Computed values

Zr4GaCo in I422, #97 by DFT (r2SCAN) (remark: doubtful: the cell and its end members may not have kept one structure) -> energy of mixing ΔE_mix (reference states: Zr2Co and Zr2Ga, both in space group I4/mcm) 59.28 meV/atom